{"compound": "VTa2NbC4 (vanadium tantalum niobium carbide)", "space_group": "R-3m, rhombohedral", "system": "(11-20)-oriented surface, 4.6 Å thick film", "method": "HSE06", "E_vac − EF [eV]": 4.11}
{"compound": "Ta2MoO6 (tantalum molybdenum oxide)", "space_group": "P42/mnm, tetragonal", "system": "(001)-oriented surface, 17.0 Å thick film", "method": "r²SCAN+rVV10", "E_vac − EF [eV]": 3.56}
{"compound": "InGa2Sb3 (indium gallium antimonide)", "space_group": "C2221, orthorhombic", "system": "(010)-oriented surface, 9.4 Å thick film", "method": "HSE06", "remark": "doubtful: the cells may differ in a second way, such as a distortion that only some of them made, so their differences needn't come from the stated change", "E_vac − EF [eV]": 4.18}
{"compound": "CoAuSn4 intermetallic", "space_group": "P4/mmm, tetragonal", "system": "(101)-oriented surface, 14.8 Å thick film", "method": "HSE06", "E_vac − EF [eV]": 4.26}
{"compound": "RhCo3Pt2", "space_group": "P-3m1", "system": "(10-10) surface, 4.6 Å film", "method": "r2SCAN", "E_vac − EF [eV]": 4.97}
{"compound": "Hf4VN4", "space_group": "I4/m", "system": "(110) surface, 9.8 Å film", "method": "r²SCAN+SOC", "E_vac − EF [eV]": 2.84}
{"compound": "Zr3PdAu2Zn3 intermetallic", "space_group": "P-62m, hexagonal", "system": "(10-10)-oriented surface, 12.9 Å thick film", "method": "HISS", "E_vac − EF [eV]": 4.21}
{"compound": "Cu2MoCl6 (copper molybdenum chloride)", "space_group": "R-3, rhombohedral", "system": "sheet, 1 layer thick", "method": "LDA", "E_vac − EF [eV]": 5.93}
{"compound": "Mg2Zn3Al2 intermetallic", "system": "(010) film, thickness: approx. 10 Å, indexing: ordered cell, substitution: Cd for outermost Mg", "method": "PBEsol", "E_vac − EF [eV]": 4.43}
{"compound": "CsRbAuP (cesium rubidium gold phosphide)", "space_group": "Ama2, orthorhombic", "system": "(010)-oriented surface, 11.4 Å thick film", "method": "r2SCAN", "E_vac − EF [eV]": 2.03}
{"compound": "VTe4 (vanadium telluride)", "space_group": "P4/mcc, tetragonal", "system": "(100)-oriented surface, 19.1 Å thick film", "method": "PBEsol", "E_vac − EF [eV]": 4.68}
{"compound": "Ru2Rh3Pt4 intermetallic", "space_group": "C2/m, monoclinic", "system": "(100)-oriented surface, 21.8 Å thick film", "method": "r2SCAN", "E_vac − EF [eV]": 5.03}
{"compound": "Ta2WMo3N4 (tantalum tungsten molybdenum nitride)", "space_group": "P4mm, tetragonal", "system": "(110)-oriented surface, 4.2 Å thick film", "method": "r²SCAN+SOC", "E_vac − EF [eV]": 3.45}
{"compound": "WPd2Ag intermetallic", "space_group": "P4/mmm, tetragonal", "system": "(110)-oriented surface, 3.9 Å thick film", "method": "r²SCAN+D3(BJ)-ATM", "E_vac − EF [eV]": 4.67}
{"compound": "HfZrCoAs", "system": "(100) film, about 10 Å thick (on the ordered crystal's own axes)", "method": "HSE06", "E_vac − EF [eV]": 3.96}
{"compound": "Hf2TaIr intermetallic", "space_group": "P4/mmm, tetragonal", "system": "(110)-oriented surface, 4.6 Å thick film", "method": "HSEsol", "E_vac − EF [eV]": 4.15}
{"compound": "CeCrS3 (cerium chromium sulfide)", "space_group": "Pnma, orthorhombic", "system": "(010)-oriented surface, 7.4 Å thick film", "method": "rVV10", "E_vac − EF [eV]": 4.54}
{"compound": "Np (neptunium)", "space_group": "P4/nmm, tetragonal", "system": "(100)-oriented surface, 4.6 Å thick film", "method": "r²SCAN+SOC", "E_vac − EF [eV]": 3.60}
{"compound": "delta′-dititanium nitride(101) surface", "system": "7.4 Å thick film", "method": "r2SCAN", "E_vac − EF [eV]": 2.79}
{"compound": "AuSn4Sb (gold tin antimonide)", "space_group": "C2/c, monoclinic", "system": "(001)-oriented surface, 8.8 Å thick film", "method": "PBEsol", "E_vac − EF [eV]": 4.18}
{"compound": "TaNi2Te2", "space_group": "Pnma", "system": "sheet, 2 layers", "method": "r²SCAN+D3(BJ)", "E_vac − EF [eV]": 4.42}
{"compound": "TaVSi (tantalum vanadium silicide)", "space_group": "Pnma, orthorhombic", "system": "(001)-oriented surface, 15.7 Å thick film", "method": "SCAN+rVV10", "E_vac − EF [eV]": 4.46}
{"compound": "Pt5Au", "space_group": "P4/mmm", "system": "(110) surface, 9.9 Å film", "method": "HISS", "E_vac − EF [eV]": 5.75}
{"compound": "MoFe2Al intermetallic", "space_group": "Fm-3m, cubic", "system": "(110)-oriented surface, 6.1 Å thick film", "method": "r2SCAN", "remark": "not the ground state; doubtful", "E_vac − EF [eV]": 4.61}
{"compound": "V4SiSb2(101) surface", "space_group": "I4/mcm, tetragonal", "system": "4.2 Å thick film", "method": "PBEsol", "E_vac − EF [eV]": 4.51}
{"compound": "Sc5Cu4Al", "space_group": "P4/mmm", "system": "(110) surface, 9.1 Å film", "method": "r2SCAN", "E_vac − EF [eV]": 3.66}
{"compound": "PdAuIn4", "space_group": "P4/mmm", "system": "(101) surface, 7.4 Å film", "method": "r2SCAN", "E_vac − EF [eV]": 4.17}
{"compound": "MoNi3", "space_group": "Pmmn", "system": "(001) surface, 13.2 Å film", "method": "r2SCAN", "E_vac − EF [eV]": 4.49}
{"compound": "Ag4Cu intermetallic", "space_group": "Cmcm, orthorhombic", "system": "(001)-oriented surface, 8.0 Å thick film", "method": "PBEsol", "E_vac − EF [eV]": 4.34}
{"compound": "FePTe(001) surface", "space_group": "P21/c, monoclinic", "system": "13.7 Å thick film", "method": "EV93", "E_vac − EF [eV]": 4.22}
{"compound": "MgYGe (magnesium yttrium germanide)", "space_group": "I4/mmm, tetragonal", "system": "(001)-oriented surface, 15.1 Å thick film", "method": "AM05", "E_vac − EF [eV]": 2.46}
{"compound": "Hf2Rh6C (hafnium rhodium carbide)", "space_group": "Fm-3m, cubic", "system": "(111)-oriented surface, 13.7 Å thick film", "method": "HSE12", "E_vac − EF [eV]": 5.11}